| Formula | Symmetry | System | Theory | Remark | Result | observed |
|---|---|---|---|---|---|---|
| tetragonal Cs2TaOBrCl4 | I4mm | - | HSE06+BSE | - | lowest direct exciton binding energy 1.616 eV | - |
| anatase-type ZrO2 | I4_1/amd | under an applied pressure of 4 GPa | HSE06+BSE | - | lowest direct exciton binding energy 0.523 eV; refractive index at 589 nm including excitonic effects 2.147 | ZrO2 (phase not stated) at ambient pressure: refractive index = 2.2 (average index) |
| orthorhombic SiH3I | Pmn2_1 | - | HSE06+BSE | - | lowest direct exciton binding energy 1.617 eV; refractive index at 589 nm including excitonic effects 1.891 | - |
| cubic Cs2RbAsF6 | Fm-3m | - | HSE06+BSE | - | lowest direct exciton binding energy 1.370 eV; lowest optically allowed excitonic transition energy 4.476 eV; refractive index at 589 nm including excitonic effects 1.650 | - |
| RbHgBiBr6 | P312 | - | HSE06+BSE | - | lowest direct exciton binding energy 0.981 eV; lowest optically allowed excitonic transition energy 2.516 eV | - |
| trigonal NaInGeF6 | P312 | lattice fixed to that of NaInSnF6 | HSE06+BSE | - | lowest direct exciton binding energy 1.124 eV; lowest optically allowed excitonic transition energy 4.042 eV; refractive index at 589 nm including excitonic effects 1.719 | - |
| rhombohedral MgSc2GeO6 | R-3 | lattice fixed to that of MgY2GeO6 | G0W0+BSE | - | lowest direct exciton binding energy 0.654 eV; lowest optically allowed excitonic transition energy 6.421 eV; refractive index at 589 nm including excitonic effects 2.030 | - |
| tetragonal KLi2F3 | I4/mmm | - | HSE06+BSE | - | lowest direct exciton binding energy 1.774 eV; lowest optically allowed excitonic transition energy 7.617 eV; refractive index at 589 nm including excitonic effects 1.473 | - |
| monoclinic IO2F | Cc | (010) in-plane biaxial strain of +1% | G0W0+BSE | - | lowest direct exciton binding energy 0.806 eV; lowest optically allowed excitonic transition energy 3.412 eV; refractive index at 589 nm including excitonic effects 2.226 | - |
| SnSi3O8 | P-4 | - | HSE06+BSE | - | lowest direct exciton binding energy 2.046 eV; lowest optically allowed excitonic transition energy 3.869 eV; refractive index at 589 nm including excitonic effects 1.607 | - |
| monoclinic Ag2HfBr2Cl4 | C2/m | - | HSE06+BSE | - | lowest direct exciton binding energy 1.123 eV; lowest optically allowed excitonic transition energy 2.722 eV; refractive index at 589 nm including excitonic effects 2.112 | - |
| orthorhombic SBr | Aea2 | under an applied pressure of 2 GPa | HSE06+BSE | - | lowest direct exciton binding energy 0.895 eV; lowest optically allowed excitonic transition energy 2.405 eV | - |
| KN3 | R-3m | +4.5% shear strain between [1-100] and [11-20] | HSE06+BSE | doubtful: the k-points may have missed a band edge, or a crossing of bands | lowest direct exciton binding energy 4.064 eV | - |
| rhombohedral TlNO3 | R3m | - | HSE06+BSE | - | lowest direct exciton binding energy 2.945 eV; lowest optically allowed excitonic transition energy 2.939 eV | - |
| SiO2 | C2 | +1.5% uniaxial strain along [100] | HSE06+BSE | - | lowest direct exciton binding energy 1.599 eV; refractive index at 589 nm including excitonic effects 1.493 | unstrained SiO2 (tridymite): refractive index = 1.47 (at 589 nm); unstrained SiO2 (α-quartz, P3121): exciton binding energy = 0.6 eV (single crystal, approximate, absorption edge minus first exciton peak) |
| wurtzite BN | - | - | HSE06+BSE | - | lowest direct exciton binding energy 0.585 eV; lowest optically allowed excitonic transition energy 9.454 eV; refractive index at 589 nm including excitonic effects 2.194 | BN (hexagonal, P63/mmc): exciton binding energy = 130 meV; BN (zincblende, F-43m): refractive index = 2.117 (visible range) |
| RbLiWO4 | I-4 | -2.4% uniaxial strain along [001] | HSE06+BSE | - | lowest direct exciton binding energy 2.705 eV; lowest optically allowed excitonic transition energy 4.022 eV; refractive index at 589 nm including excitonic effects 1.699 | - |
| monoclinic B2ClBr5 | Pm | under an applied pressure of 8 GPa | HSE06+BSE | - | lowest direct exciton binding energy 0.902 eV; refractive index at 589 nm including excitonic effects 2.251 | - |
| rhombohedral KNaF2 | R-3m | - | HSE06+BSE | - | lowest direct exciton binding energy 2.262 eV; lowest optically allowed excitonic transition energy 3.360 eV; refractive index at 589 nm including excitonic effects 1.459 | - |
| monoclinic ClF | P2_1/c | under an applied pressure of 6 GPa | HSE06+BSE | - | lowest direct exciton binding energy 1.751 eV | - |
| 1T-HfS2 | P-3m1 | (0001) in-plane biaxial strain of +0.75% | G0W0+BSE | - | lowest direct exciton binding energy 0.280 eV; lowest optically allowed excitonic transition energy 2.780 eV; refractive index at 589 nm including excitonic effects 3.162 | unstrained HfS2 (P-3m1): refractive index = 2.49 |
| monoclinic CaTlSbBr2Cl4 | C2 | - | HSE06+BSE | - | lowest direct exciton binding energy 0.702 eV; lowest optically allowed excitonic transition energy 3.155 eV; refractive index at 589 nm including excitonic effects 2.339 | - |
| monoclinic Si2S3O | C2 | - | HSE06+BSE | - | lowest direct exciton binding energy 0.513 eV; refractive index at 589 nm including excitonic effects 2.290 | - |
| cubic Cs2NaAlF6 | Fm-3m | -2% biaxial strain in the (001) plane | HSE06+BSE | - | lowest direct exciton binding energy 1.338 eV; refractive index at 589 nm including excitonic effects 1.556 | - |